DFT results

Zn₂SnO₄ (P₄₁₂₂), with 6.25% of Zn replaced by Hf (1.5 × 10^21 cm^-3), periodic neutral impurity centers of point group 2, first coordination shell of 6 O, pristine r2SCAN lattice vectors, non-SOC calculation / LAK on r2SCAN geometries (remark: not checked against measurements; another form is close in energy, and other methods may prefer it) / center of the conduction-band Hf d level relative to the valence band edge 5.60 eV / bottom of the Hf d level in the conduction band, measured from the valence band maximum 4.92 eV / E_max(Hf d level in CB) − E_v 6.29 eV / Hf d-level filling in the conduction band 0.0 % / percentage hafnium character of the resonant Hf d level in the conduction band 42 %
MgZnO2 (Pmc21) with Hf on 12.5% of the Zn sites (2.6×10²¹ cm⁻³), ordered alloy, periodic array of neutral dopants, at the undoped r2SCAN lattice, no spin-orbit coupling / r2SCAN (remark: not checked against measurements; the host is distorted throughout the cell) / center of the conduction-band Hf d level relative to the valence band edge 6.49 eV / bottom of the Hf d level in the conduction band, measured from the valence band maximum 5.42 eV / E_max(Hf d level in CB) − E_v 7.58 eV / Hf d-level filling in the conduction band 0.0 % / percentage hafnium character of the resonant Hf d level in the conduction band 50 %